formula & system & method & remark & result \\
\hline
model SiOCH: methylated a-SiO2, 2.8 Si-CH3 nm⁻², 1.4 OH nm⁻² & reaction Mo(MeCp)(CO)2(NO) → Mo(MeCp)(CO)(NO)* + CO (Mo(MeCp)(CO)2(NO) = dicarbonyl(methylcyclopentadienyl)(nitrosyl)molybdenum), lateral cell area 1.45 nm², under 10 Pa of gas & transition-state theory on rev-vdW-DF2//r²SCAN+rVV10 & this method missed its lab check on sticking probabilities; from a constrained structure, not a true saddle; one patch of a glass that a learned potential made; the slab may have a lower form; with estimated vibrations & log10 of the site-normalised net rate (s⁻¹) at 150 °C, parallel reactions not considered -14.7; log10 of the site-normalised net rate (s⁻¹) at 250 °C, parallel reactions not considered -12.2; log10 of the site-normalised net rate (s⁻¹) at 350 °C, parallel reactions not considered -10.6; log10 of the site-normalised net rate (s⁻¹) at 450 °C, parallel reactions not considered -9.3 \\
a-Si3N4 with 4.3 NH2/nm² and 4.3 NH/nm² & reaction CoCp(CO)2 → CoC7H5O2* (in which the surface's Si-N bond parts; CoCp(CO)2 = dicarbonyl(cyclopentadienyl)cobalt), lateral cell area 1.16 nm², under 10 Pa of gas & transition-state theory on optB88-vdW//r²SCAN+rVV10 & r2SCAN+rVV10 missed its lab check on sticking probabilities; its edge-sharing tetrahedra may be unusually reactive; one patch of a glass that a learned potential made; the product can fall back, so it assumes a further step that takes 1 s; the slab has a lower form; with estimated vibrations & log10 of the site-normalised net rate (s⁻¹) at 150 °C, parallel reactions not considered -11.1; log10 of the site-normalised net rate (s⁻¹) at 250 °C, parallel reactions not considered -9.5; log10 of the site-normalised net rate (s⁻¹) at 350 °C, parallel reactions not considered -9.4; log10 of the site-normalised net rate (s⁻¹) at 450 °C, parallel reactions not considered -10.2 \\
bare Ru(0001) & reaction RuCp2 → C10H9Ru* + H* (by C-H scission; RuCp2 = bis(cyclopentadienyl)ruthenium) at a full inhibitor layer of acetylacetone (enol) (bound by Hacac → C5H7O2* + ½ H2; 2.5 per nm²), less one molecule per cell,, 1.57 nm² cell, gas at 10 Pa & transition-state theory on optB88-vdW//r²SCAN+rVV10 & not checked against measurements; assumes that the H is carried off; with estimated vibrations & log10 of the site-normalised net rate (s⁻¹) at 150 °C, parallel reactions not considered 4.2; log10 of the site-normalised net rate (s⁻¹) at 250 °C, parallel reactions not considered 3.9; log10 of the site-normalised net rate (s⁻¹) at 350 °C, parallel reactions not considered 3.4 \\
amorphous Al2O3 surface with an OH density of 7.2 nm⁻² & reaction WF6 → WF5* + F* at a full inhibitor layer of bis(dimethylamino)dimethylsilane (bound by SiMe2(NMe2)2 + H* → SiC4H12N* + C2H7N; 1.8 per nm²), lateral cell area 1.11 nm², under 10 Pa of gas & transition-state theory on r²SCAN+rVV10 & not checked against measurements; a product has no bond to the surface, and might desorb; a surface atom is drawn up, over an unknown barrier; from a constrained structure, not a true saddle; one patch of a glass that a learned potential made; other bonds change too; the slab has a lower form; the top may be a constrained point on the way into the layer; with estimated vibrations & log10 of the site-normalised net rate (s⁻¹) at 250 °C, parallel reactions not considered 0.6; log10 of the site-normalised net rate (s⁻¹) at 400 °C, parallel reactions not considered 0.5; log10 of the site-normalised net rate (s⁻¹) at 550 °C, parallel reactions not considered 0.0 \\